Calculated properties

- rhombohedral NaTlSe2 (space group R-3m): PET-OMat-S (machine-learned potential) bulk elastic modulus 32 GPa
- monoclinic Si2GeO6 (space group Cc): PBEsol total (electronic + ionic) dielectric constant 5.1
- orthorhombic Zn2GaNO2 (space group Cmc21): HSE06 ΔH_f -1.20 eV atom⁻¹
- monoclinic LiScSSe (space group Cc): HSE06 V/N 24.6 A^3/atom
- cubic AlB3N4 (space group P-43m), -1.5% axial strain along [110] at fixed cross-section: DD-RSH-CAM theoretical band gap 5.73 eV
- tetragonal Pt4CuAl3 (space group P4/mmm): PBEsol (remark: without LO-TO splitting) top zone-centre optical mode 346 1/cm
- cubic SrSiF6 (space group Fm-3m): PBEsol (remark: without LO-TO splitting) top zone-centre optical mode 708 1/cm
- trigonal SrMn2Sb2 (space group P-3m1), under biaxial strain of -1% in the (0001) plane: HSE06 (remark: not the ground state; doubtful: it relaxed to a cell whose proportions differ from the given one's by over 8%) theoretical band gap 0.00 eV
- trigonal SrBi2O6 (space group P-31m): HISS theoretical direct band gap 3.575 eV
- tetragonal TiPd2Zn (space group I4/mmm): PBEsol+SOC D(E) averaged from about 0.4 eV below to about 0.4 eV above E_F 0.755 states/eV per atom
- Sc2Se3 (space group Pnma), +1.5% biaxial strain in the (001) plane: HSE06 longest Se bond length in the first coordination shell 3.087 Å, strain along the (001) plane normal -1.352 %
- tetragonal LaAgMgAl4 (space group P4/mmm): HSE06 bulk elastic modulus 65 GPa
- tetragonal In4AuCu (space group I422): PET-MAD-S 1.6 (machine-learned potential) ΔH_f -0.09 eV atom⁻¹
- cubic Ba2FeSbO6 (space group Fm-3m): r2SCAN (remark: not the ground state) maximum local spin moment 4.066 μB
- tetragonal Ta3In (space group P4/mmm): r2SCAN 300 K lattice-scattering resistivity in the basal plane 23.24 μΩ·cm, phonon-limited resistivity along the c axis at room temperature 45.21 μΩ·cm, λ 0.341, electronic mean free path ℓ at room temperature 6.348 nm
- tetragonal IrRh2Pt (space group I4/mmm): MACE-MPA-0 (machine-learned potential) minimum optical phonon frequency ω_min at the Γ point (imaginary modes negative) 119.4 1/cm